First-principles data

Calculations on loss of the cyclo-CCHCHCHCH ligand from Mo(cyclo-CCHCHCHCH)(CH2CHCH2)(CO)2* to the Mo(321) surface, leaving Mo(CH2CHCH2)(CO)2* with harmonic transition-state theory on RPBE//rev-vdW-DF2 (remark: an adsorbate's ring lies on the surface, and has nearly left its metal; the saddle has no imaginary mode on a rigid slab) yield a log10(k1/s⁻¹), forward step, T = 200 °C of 8.6, a log10(k1/s⁻¹), forward step, T = 300 °C of 9.4 and a log10(k1/s⁻¹), forward step, T = 400 °C of 9.9.
With dielectric-dependent r²SCAN hybrid on r²SCAN geometries, we obtain for P_C substitutional defect at a 30° Shockley partial with Si core in SiC (space group No. 216) (Burgers vector 1/6⟨112⟩, line along ⟨110⟩, glide plane (111), core structure: glide set, with its core atoms paired along the line, one defect per 12.3 Å of line) (remark: the same calculation in r2SCAN missed its lab check in Si) an Eb to the dislocation (q = +1, Eb > 0 attractive) of 1.00 eV.
With DD-RSH-CAM, we obtain for Ru(i) in Zn4SeS3 (space group No. 215) (alloy with ordered site occupancies) (remark: a lower state may be missing; this method missed its lab check on levels) a zero-phonon line for electron capture in charge state +2 of 2.09 eV, a dFC (electron capture, initial charge state +2) of 0.55 eV, an average phonon energy ⟨ħω⟩ for electron trapping at a defect of charge +2 of 24 meV, a lower-bound Huang-Rhys factor for capture of an electron by the defect with charge +2 of 23.0, a classical NMP barrier (e⁻ capture, initial charge state +2) of 1.07 eV and a PL band maximum ħω_max for radiative capture of a CBM electron in charge state +2 of 1.54 eV.
With r²SCAN + transition-state theory with a kT/h prefactor, we obtain for a-La2O3/a-HfO2 interface with a nearby oxygen vacancy (2.3 Å into the amorphous HfO2 from interface 1, total charge +1, reaction: H in the O vacancy → the vacancy + H on a nearby anion) (remark: one path at one site in one model; not checked against measurements) a log10 of the forward rate constant (s⁻¹) from the ZPE-corrected barrier at 125 °C of -32.5, a log10 of the forward rate constant (s⁻¹) from the ZPE-corrected barrier at 400 °C of -13.7, a log10 of the ZPE-corrected reverse rate constant in s⁻¹ at 125 °C of 11.0 and a log10 of the ZPE-corrected reverse rate constant in s⁻¹ at 400 °C of 12.0.
Calculations on Sr on Al's site in In3AlAs4 (space group P-43m) (an ordered alloy) with HSE06 (remark: spin-orbit coupling matters here, and is left out; not checked against measurements) yield a (-/0) acceptor level above the valence band of 0.30 eV and a (-/0) acceptor level below the conduction band of 0.74 eV.
With HSE06, we obtain for oxygen interstitial close to the amorphous HfO2/amorphous Al2O3 interface (5.8 Å deep in the a-HfO2 layer measured from interface 1, with bonds to 3 Hf and 1 O when charged +2, and to 4 Hf when charged -2) (remark: one site in one model; includes a wider rearrangement of the stack; the defect moves or rebonds away from this site; not converged with the cell's size; its depth differs with its charge; this method missed its lab check) a (0/-2) charge transition level above the a-HfO2 VBM of 1.36 eV, a trap level (0/-2) below EC of a-HfO2 of 4.20 eV, a (0/-2) charge transition level above the a-Al2O3 VBM of 1.53 eV and a trap level (0/-2) below EC of a-Al2O3 of 3.90 eV.
Calculations on an N atom (bonded to 2 H and C, and to Si of the surface; donating an H bond to O) of intact adsorbed (3-aminopropyl)triethoxysilane on SiO2 (amorphous, dried, strained and exposed Si, free OH: 1.4/nm²) (adsorbed at an areal density of 0.69/nm²) with r²SCAN+rVV10 (remark: one small patch, and a learned potential made the glass; the surface is metastable, as it has a lower form) yield a shortest N-H bond distance of 1.02 Å, a largest bond length d(N–H) of 1.03 Å, a nitrogen–carbon bond length of 1.49 Å, a N–Si bond length to the surface of 1.89 Å, a H-to-acceptor separation in the H bond donated to oxygen of 1.98 Å and a Δz above the uppermost heavy atom of the adsorbate-free surface of 0.3 Å.
With r²SCAN-D4//ωB97X-D3(BJ), we obtain for the gas-phase dissociative ionization e⁻ + SbMe2(NEtMe) → SbMe2 + NEtMe⁺ (rearranged) + 2 e⁻ (remark: not checked against measurements) a reaction threshold energy from thermochemistry at 0 K of 7.32 eV.
Calculations on an O atom (bonded to 4 In; 3.56 Å from the defect) at an O vacancy (charge 0; the missing O was bonded to 3 In and 1 Ga; nearest metals In at 1.5 Å, In at 2.4 Å, Ga at 2.5 Å, In at 2.6 Å and In at 2.8 Å) in amorphous In-Ga oxide (In:Ga = 3:1) with r2SCAN (remark: not checked against measurements; a learned potential made the glass; it may ionize in a larger cell; includes a lasting rearrangement of the glass; with the core hole its sign may differ) yield a ΔEB(O 1s, initial state) with respect to the pristine-film O average of 0.12 eV and an initial-state O 1s core-level binding energy shift relative to the same atom in the defect-free structure of -0.12 eV.
With transition-state theory with Eckart tunneling on PBE0-D3(BJ)//ωB97X-D3(BJ) (ωB97X-V for some structures), we obtain for the gas-phase ligand exchange WBr5 + Al(CH3)3 → W(CH3)Br4 + Al(CH3)2Br (remark: not checked against measurements; part of the path wasn't followed, so the barrier may be higher; overstated, as the saddle lies below the reactants; strong spin-orbit coupling is left out) a log₁₀[k∞(100 °C)/(cm³ molec⁻¹ s⁻¹)] of -10.9, a log₁₀[k∞(200 °C)/(cm³ molec⁻¹ s⁻¹)] of -11.8, a log₁₀[k∞(300 °C)/(cm³ molec⁻¹ s⁻¹)] of -12.4 and a log₁₀[k∞(400 °C)/(cm³ molec⁻¹ s⁻¹)] of -12.8.
With transition-state theory on r²SCAN+rVV10, we obtain for the reaction Al-O + H2 → Al-H + H-O of one molecule with one Al-O bond in amorphous LaAlO3 (at one 1.78 Å bond picked as typical, with the attacked Al bonded to 4 O, and the leaving O to 2 Al and 1 La at angles of 114° and 122° to the bond) (remark: not checked against measurements; a learned potential made the glass; other bonds change too; may be several orders of magnitude too high; the search is unsure in glasses with a metal; includes the molecule's move from another atom, where it may react more easily; no tunnelling or back reaction) a log10(k/s⁻¹) at 25 °C, with the molecule already next to the bond of -21.8.
Calculations on a Ga atom (in C2H6Ga; bonded to 2 C, and to 2 O of the surface) of the adsorbed product of the step O-H* + GaMe3 → O-GaMe2* + CH4 on hydroxylated rutile SnO2(110) (OH_t 4.7 nm⁻², OH_br 4.7 nm⁻²) (adsorbed at an areal density of 0.78/nm²) with PBEsol ΔSCF on r²SCAN+rVV10 geometries (remark: not checked against measurements; the product may have lower forms) yield a Ga 2p3/2 BE shift vs. Ga with 3 C neighbors in gaseous Me3Ga of -1.00 eV.
With r2SCAN, we obtain for a Zn atom (bonded to 4 O; 3.39 Å from the defect) at an O vacancy (charge +2; the missing O was bonded to 1 Ga and 2 Zn; nearest metals Zn at 2.1 Å, Zn at 2.3 Å, Ga at 2.9 Å, Zn at 3.1 Å and Zn at 3.2 Å) in amorphous In-Ga-Zn oxide (In:Ga:Zn = 1:1:4) (remark: not checked against measurements; a learned potential made the glass; without the cell's charged background, about 0.2 eV higher per unit of positive charge; with the core hole its sign may differ) a ΔEB(Zn 1s, initial state) with respect to the pristine-film Zn average of 0.16 eV and an initial-state Zn 1s core-level binding energy shift relative to the same atom in the defect-free structure of 0.19 eV.
Calculations on the aqueous cleavage of the Si-O bond of Si(CH=CH2)(CH3)2-OSiH3 (a cluster model of a silylated oxide or low-k film) by HF2⁻ (associative attack at 1 molar etchant, with 3 more water molecules included explicitly) with ωB97M-V/SMD//B3LYP-D4 (remark: this method missed its lab check) yield a Gibbs free energy of activation ΔG‡ at 25 °C for the greatest climb from the reactants or any previously reached minimum of 75.3 kJ/mol, a log₁₀(k_TST/s⁻¹) per bond (25 °C, [etchant] = 1 M) of -0.4 and a log_10 of the per-bond second-order Eyring rate constant (M⁻¹ s⁻¹) at 25 °C in the dilute limit of -0.4.
In experiments on GaAs (F-43m), the defect level above the valence band is 0.397 eV (for Au, acceptor, substitutional, DLTS). With HSE06, we obtain for Au(Ga) in gallium arsenide (GaAs) (most stable configuration of each charge state) (remark: the spin is unsure) a (-/0) acceptor level above the valence band of 0.38 eV, a pressure dependence of the (0/-1) level above EV, d(ET − EV)/dP of 0 meV/GPa and a pressure coefficient of the energy separation from the (0/-1) level up to the CBM of 117 meV/GPa.
With r²SCAN ΔSCF on r²SCAN+rVV10 geometries, we obtain for a C atom (in C5H5Ni; bonded to H, 2 C and Ni; one of 2 alike) of the adsorbed product of the step N-H* + NiCp2 → N-Ni(C5H5)* + CpH on Si3N4(0001) (β phase, NH2: 6.0 nm⁻², NH: 6.0 nm⁻²) (adsorbed at an areal density of 0.67/nm²) (remark: its lab check passed, but had no case like this; the product may have lower forms) a C 1s core ionization energy (relative to the vacuum level of the surface with no adsorbate, calibrated using one experimental peak) of 287.43 eV.
With HSE06, we obtain for Ni(Mg) in magnesium zinc selenide (MgZn3Se4) (space group No. 215) (alloy with ordered site occupancies) (remark: this method missed its lab check) an upper limit of the stable charge-state range of 0.00 e and a lowest charge state that is stable of -1 e.
With rev-vdW-DF2, we obtain for the band of the skeletal bend at C bonded to As and three C (mixed with the rock of CH3 bonded to C; the lower in wavenumber of 2 such; 2 modes per cell) at the reacting site after the step AsH2C(CH3)3(g) → AsHC(CH3)3* + H* (at two bonded surface atoms (bare Al and bare As)) on adsorbate-free AlAs(110) (cell covering 1.4 square nanometres) (remark: not checked against measurements; the product may have lower forms) an absolute IR intensity A per cell (E-field perpendicular to the surface) of 0.1 km/mol.
With optB88-vdW on rev-vdW-DF2 geometries, we obtain for an ordered monolayer of the alkyne C6H10 (R-C≡CH → RCC* + ½ H2, R = butyl) on bare Ag(111) surface (Γ = 5.56 molecules nm⁻², 2/cell) (remark: not checked against measurements) a grafting energy per molecule from the vapour onto the ungrafted surface (favourable when negative) of -0.45 eV.
With LDA, we obtain for a bilayer of MoSiGeN4 (N-Ge-N-Mo-N-Si-N from the bottom) on MoSiGeN4 (N-Si-N-Mo-N-Ge-N from the bottom) sliding from AbBcBbA BcCaCcB to AbBcBbA CaAbAaC stacking (atomic planes listed from the bottom, A/B/C for anions and a/b/c for cations) (remark: not checked against measurements) a monolayer (1L) 2D stiffness C11 of 512.5 N/m and a monolayer (1L) 2D stiffness C12 of 159.6 N/m.
Calculations on the reaction O(surface) + 2 HBr(g) → 2 Br(surface) + H2O(g) on initially clean MgO(100) with 5.7 nm⁻² of O replaced, each by 2 Br (simulation cell with a 1.41 nm² cross-section parallel to the surface) with rev-vdW-DF2//r²SCAN+rVV10 (remark: not checked against measurements; a rebuilt layer, which a real surface needn't reach) yield a mean ΔE_rxn from 2.8 nm⁻² up to this coverage of -0.64 eV.
With HSE06 on r²SCAN geometries, we obtain for an O atom (bonded to 1 In and 2 Ga; 2.37 Å from the defect) at an O vacancy holding one H (charge +1; as H on metal; the missing O was bonded to 3 Ga; nearest metals Ga at 1.5 Å, Ga at 1.9 Å, Ga at 3.4 Å, Ga at 3.6 Å and Ga at 3.6 Å) in amorphous ternary oxide containing indium and gallium in a mole ratio of 1 to 5 (remark: such values missed their lab check; a learned potential made the glass; includes a lasting rearrangement of the glass) a NQCC C_Q for ¹⁷O of 4.39 MHz.
Calculations on atomic O adsorbed on Al-terminated γ-TiAl(110) precovered with 13.9 N per nm² (1.37 nm² cell) with rev-vdW-DF2 (remark: the surface itself rearranges; the layer rearranges into a lower form than its reference; an adsorbed state may be short-lived; the layer has a lower arrangement that the search missed; may include a further rebuilding of the surface) yield a smallest bond length between O of the adsorbate and Al of the surface of 1.72 Å.
Calculations on a free-standing (-111) film of 6 cation layers cut from monoclinic (P21/c) ZrO2 (bare, doped with 1 Si for Zr per 44 Å² cell, dopants in the outermost cation layer) with r²SCAN+rVV10 (remark: not checked against measurements) yield a mean doping-induced bond-vector change in cation layer 1 from the dopant-side face of 0.62 Å, a mean doping-induced bond-vector change in cation layer 2 from the dopant-side face of 0.12 Å, a mean doping-induced bond-vector change in cation layer 3 from the dopant-side face of 0.05 Å, a mean doping-induced bond-vector change in cation layer 4 from the dopant-side face of 0.02 Å, a mean doping-induced bond-vector change in cation layer 5 from the dopant-side face of 0.01 Å and a mean doping-induced bond-vector change in cation layer 6 from the dopant-side face of 0.01 Å.
Calculations on isolated Mg adatom on an h-BN monolayer with rev-vdW-DF2 (remark: the same calculation in r2SCAN+rVV10 missed its lab check on metal adatoms) yield an Ead, free-atom reference (negative for exothermic adsorption) of -0.149 eV.
With ωB97X-D3(BJ), we obtain for gaseous MnCp(CO)(PH3) (name: carbonyl(cyclopentadienyl)(phosphine)manganese) (remark: a ground state's spin is unsure) a Hirshfeld fragment spin population ρ_spin of the carbonyl ligand of -0.06 and a phosphine ligand Hirshfeld spin population of 0.06.
Calculations on Cl(i) in magnesium zinc oxide (MgZnO2) (space group No. 26) (alloy with ordered site occupancies) with r2SCAN (remark: the guest may have taken a host atom's site) yield a Bader charge on Cl for defect charge state q = +1 of -0.76 e, a Bader charge on Cl for defect charge state q = 0 of -0.77 e and a Bader charge on Cl for defect charge state q = -1 of -0.79 e.
With r2SCAN, we obtain for an O atom (bonded to 4 Zn; 3.11 Å from the defect) at an O vacancy holding one H (charge -1; as H on metal; the missing O was bonded to 1 Ga and 3 Zn; nearest metals Zn at 1.8 Å, Zn at 1.9 Å, Ga at 2.3 Å, Zn at 2.4 Å and Zn at 3.3 Å) in amorphous ternary oxide containing gallium and zinc in a mole ratio of 1 to 2 (remark: not checked against measurements; a learned potential made the glass; metals trap two of the electrons, and in HSE06 such forms are almost never as stable as charge +1; includes a lasting rearrangement of the glass; without the cell's charged background, about 0.2 eV higher per unit of positive charge; with the core hole its sign may differ) a ΔEB(O 1s, initial state) with respect to the pristine-film O average of -0.09 eV and an initial-state O 1s core-level binding energy shift relative to the same atom in the defect-free structure of 0.01 eV.
With r²SCAN+rVV10, we obtain for (001)-oriented polar orthorhombic Hf0.5Zr0.5O2 (space group Pca2_1) between short-circuited titanium-terminated TiN(111) electrodes (8 cation planes thick, ordered alloy, rock-salt TiN strained to fit the film, abrupt single-domain model, polarization counted from cubic fluorite, with La in place of all the outermost cations and 1/2 O removed for each outermost cation at its top interface, polarized away from the top interface, planes counted from the interface that the polarization points away from) (remark: not checked against measurements; the film became distorted at an interface) a local cation–anion polar displacement normal to the interface at cation plane 2 of 0.38 Å, a local cation–anion polar displacement normal to the interface at cation plane 3 of 0.22 Å, a local cation–anion polar displacement normal to the interface at cation plane 4 of 0.23 Å, a local cation–anion polar displacement normal to the interface at cation plane 5 of 0.23 Å, a local cation–anion polar displacement normal to the interface at cation plane 6 of 0.23 Å and a local cation–anion polar displacement normal to the interface at cation plane 7 of 0.15 Å.
Calculations on F-43m GaP containing 3.9×10²⁰ cm⁻³ of O_P defects (1.56% of P sites) (periodically repeated neutral dopants, lattice constants fixed at the undoped r2SCAN values, no SOC) with r2SCAN (remark: not checked against measurements) yield a zone-folding-corrected conduction-band group velocity relative to the undoped band's, at the Fermi level that one electron per dopant would give of 0.95, an unfolded conduction-band spectral weight at the Fermi level expected for one electron per dopant of 95 %, an O character of the conduction band at the Fermi level corresponding to one electron per dopant of 0.3 % and a host CB weight on the substitution site before doping (at EF for one electron per dopant) of 0.6 %.
With transition-state theory with Eckart tunneling on ωB97M-V//ωB97X-D3(BJ), we obtain for the gas-phase reaction of HfI4 with HN(CH3)2 to form Hf(N(CH3)2)I3 by proton transfer and HI elimination (remark: this method missed its lab check on rates) a base-10 logarithm of the high-pressure-limit probability of reaction per collision at 100 °C of -11.3, a base-10 logarithm of the high-pressure-limit probability of reaction per collision at 200 °C of -9.9, a base-10 logarithm of the high-pressure-limit probability of reaction per collision at 300 °C of -9.0 and a base-10 logarithm of the high-pressure-limit probability of reaction per collision at 400 °C of -8.3.
With PBEsol, we obtain for (Ba, Zr) co-substituted perovskite CaTiO3 (4 Ba on Ca sites and 4 Zr on Ti sites per 8 formula units) (stress-free P1 structure, one SQS configuration, axes of the pseudocubic cell with a ≤ b ≤ c) (remark: not checked against measurements) a length of lattice vector a of 3.968 Å, a b of 4.003 Å, a c of 4.077 Å and a volume per f.u. of 64.76 Å3.